Calculations on L12 Fe3Pt (111) (space group Pm-3m) (10.6 Å thick film) with DFT-PBEsol yield a N(E) within ~0.2 eV of E_F of 1.242 states/eV per atom, an electron spin polarization in an energy window around E_F of -51.23 % and a largest local spin magnetic moment μ_spin of 2.799 μ_B.